Simulation summary

Ti_Si at the coincidence-site interface between C54 TiSi2(001) and wz-AlN(000-1) terminated by N, area per antisite 0.79 nm², commensurate at 4:9 surface cells, twist angle of 0.1°, in-plane strains of 2.5% and 1.9% in AlN, lattice axes labelled a < b < c | RPBE (remark: not checked against measurements; an idealized interface, with no sites tried inside the AlN) | energy of the solute at its most stable segregation site minus that on a substitutional site in bulk TiSi2 -2.18 eV